DFT results

HSE06 ΔSCF on r2SCAN+rVV10 geometries gives a Co atom (in C11H10Co2O5; bonded to 5 C and Co, and to Al of the surface) of the adsorbed product of the step CCTBA → CO* + C11H10Co2O5* (CCTBA dissociates at its Co-C bond) on bare (0001) surface of α-Al2O3 (adsorption density 0.73 nm⁻²) (remark: not checked against measurements; the product may have lower forms; less sure for a transition metal in a compound) a core-level Co 2p3/2 binding-energy shift (relative to Co bonded to 5 C and Co in gaseous CCTBA) of -1.04 eV.
HSE06 ΔSCF on r2SCAN+rVV10 geometries gives a surface P atom (bonded to 3 In, and to In of the adsorbate; 0.1 Å below the adsorbate-free surface's top heavy atom) beside reacted InMe3 (split into C2H6In (on In and P) and CH3 (on P)) on InP(110) (clean surface) (adsorption density 0.68 nm⁻²) (remark: its lab check passed, but had no case like this; other products may be lower) a P 2p3/2 BE (vs. E_vac of the adsorbate-free surface, one-point calibration to experiment) of 133.44 eV and a P 2p3/2 relative binding energy (substrate line set to zero) of 0.09 eV.